First-principles data

compound; system; theory; remark; shortest bond length O-Sn [Å]; longest bond length O-Sn [Å]; bond length O-Ga (to the adsorbate) [Å]
hydroxylated rutile SnO₂(110) with 4.7 terminal and 4.7 bridging OH per nm²; "surface O atom (bonded to 2 Sn, and to Ga of the adsorbate; 0.7 Å below the adsorbate-free surface's top heavy atom; one of 2 alike) beside the adsorbed product of the step O-H* + O-GaMe2* → (O)2GaMe* + CH4 (earlier: GaMe3 binds at O-H and loses Me as CH4), coverage 0.78 × 10¹⁴ cm⁻²"; r²SCAN+rVV10; the product may have lower forms; 2.04; 2.07; 2.15